DFT results

Q: What does LAK on r2SCAN geometries give for an O atom (bonded to 2 In and 1 Zn at 1.86 to 2.06 Å) in amorphous InGaZnO4 of low density (5.53 g/cm³) (defect-free, quenched sample 8) (remark: such values missed their lab check; a learned potential made the glass)?
A: The ¹⁷O C_Q is 4.76 MHz.